We ran r²SCAN on HSE06 geometries on the point defect Pt_Al in AlN (charge -1, spin 1, about Cs symmetry, nucleus: Al with 4 N at 1.89 to 1.90 Å, 4.95 Å from the atom with the most spin) (remark: the isotropic part lacks core polarization) and found that its isotropic ²⁷Al HFCC is 9.05 MHz and its ²⁷Al dipolar hyperfine coupling b (A∥ = a_iso + 2b) is 0.91 MHz.